Computed values

At the RPBE on PBEsol geometries level, interstitial C at the prismatic ⟨a⟩ edge dislocation in Ru in P63/mmc (Burgers vector 1/3⟨11-20⟩, line along [0001], glide plane (1-100), one defect per 8.5 Å of line) (remark: the same calculation in r2SCAN missed its lab check in other metals) shows a binding energy to the dislocation (positive if they attract) of 1.39 eV.